DFT results

Compound  Symmetry  System  Theory  Relative energy vs. the R-3m ordering with 40% heteroatomic pairs [meV per atom]
GeAs2Te4  R3m  ordering with R3m symmetry, 20% of pairs unlike  r2SCAN+rVV10  -7.784
NbTaCr2C4  R-3m  ordering with R-3m symmetry, 20% of pairs unlike  PET-OMat-S (machine-learned potential)  -0.963